Simulation summary

Na4KBr5 in Immm, orthorhombic; PET-OMat-S (machine-learned potential) (remark: without LO-TO splitting); highest phonon wavenumber at q = 0 (without LO–TO splitting) 172 cm-1